{"formula": "lead bismuth telluride Pb2Bi2Te5", "sg": "P-3m1", "case": "after r2SCAN structural relaxation", "xc": "r2SCAN", "remark": "without dispersion, so weakly bound layers or chains may lie too far apart; its Fermi surface is small, so slight doping could change this greatly; it has a gap, or nearly one, in some functional, so may be no metal", "⟨v_F⟩ [×10⁵ m/s]": 4.29}
{"formula": "a Ga dangling bond (backed by three N) near the interface of SiO2 on the polar faces of GaN", "case": "0.7 Å into the GaN from interface 1, the Ga face, (0001), of GaN against SiO2, total charge 0, reaction: Ga-H + H2O → Ga-OH + H2", "xc": "r²SCAN+rVV10", "remark": "one path at one site in one model; an end point may not be fully relaxed; the path dips below its end; not checked against measurements", "product-state energy referenced to the isolated neutral passivated defect and gaseous H2O [eV]": 0.15}
{"formula": "gaseous ReO2Cl3", "case": "name: trichlorodioxorhenium", "xc": "ωB97M-V without VV10//ωB97X-D3(BJ)", "dipole moment μ [D]": 0.22}
{"formula": "single Na atom on freestanding 1H-WS2 monolayer with one S vacancy in the top S layer", "case": "landing site for approach from below", "xc": "r²SCAN+rVV10", "Bader effective charge of Na, positive for electron loss [e]": 0.91, "local magnetic moment on the Na atom from Hirshfeld partitioning [Bohr magnetons]": 0.00, "total spin moment M_tot [Bohr magnetons]": 1, "closest Na–S distance [Å]": 2.73}